First-principles data

crystal; space group; theory; result
Ti3Se; Cmcm; r2SCAN; "rms displacement along one axis at 0 K (Ti) 0.043 Å; rms displacement along one axis at 0 K (Se) 0.036 Å"
MnZnY2O6; P21/c; r2SCAN+U; "rms displacement along one axis at 0 K (Y) 0.036 Å; rms displacement along one axis at 0 K (Zn) 0.040 Å; rms displacement along one axis at 0 K (Mn) 0.034 Å; rms displacement along one axis at 0 K (O) 0.054 Å"
CrHfTaO6; P42nm; r2SCAN+U; "rms displacement along one axis at 0 K (Cr) 0.035 Å; rms displacement along one axis at 0 K (Hf) 0.029 Å; rms displacement along one axis at 0 K (Ta) 0.027 Å; rms displacement along one axis at 0 K (O) 0.053 Å"
SrRb2P2O7; C2/c; r2SCAN; "rms displacement along one axis at 0 K (Rb) 0.053 Å; rms displacement along one axis at 0 K (Sr) 0.041 Å; rms displacement along one axis at 0 K (P) 0.044 Å; rms displacement along one axis at 0 K (O) 0.067 Å"
Li2BaSiSe4; I-42m; r2SCAN+rVV10; "rms displacement along one axis at 0 K (Li) 0.100 Å; rms displacement along one axis at 0 K (Ba) 0.040 Å; rms displacement along one axis at 0 K (Si) 0.048 Å; rms displacement along one axis at 0 K (Se) 0.046 Å"
Be3Ta; R-3m; r2SCAN; "rms displacement along one axis at 0 K (Ta) 0.026 Å; rms displacement along one axis at 0 K (Be) 0.062 Å"
Sn3As4; P-43m; r2SCAN+rVV10; "rms displacement along one axis at 0 K (Sn) 0.040 Å; rms displacement along one axis at 0 K (As) 0.045 Å"
Rh2As; Fm-3m; r2SCAN; "rms displacement along one axis at 0 K (Rh) 0.033 Å; rms displacement along one axis at 0 K (As) 0.035 Å"
NaUO3; Pnma; r2SCAN+U; "rms displacement along one axis at 0 K (Na) 0.070 Å; rms displacement along one axis at 0 K (U) 0.025 Å; rms displacement along one axis at 0 K (O) 0.063 Å"
V2O11Se2; C2/c; r2SCAN; "rms displacement along one axis at 0 K (V) 0.042 Å; rms displacement along one axis at 0 K (Se) 0.036 Å; rms displacement along one axis at 0 K (O) 0.062 Å"
cubic Laves phase Ni2Ca; -; r2SCAN; "rms displacement along one axis at 0 K (Ca) 0.050 Å; rms displacement along one axis at 0 K (Ni) 0.044 Å"
Bi4Au3La3; I-43d; r2SCAN+rVV10; "rms displacement along one axis at 0 K (La) 0.037 Å; rms displacement along one axis at 0 K (Au) 0.037 Å; rms displacement along one axis at 0 K (Bi) 0.033 Å"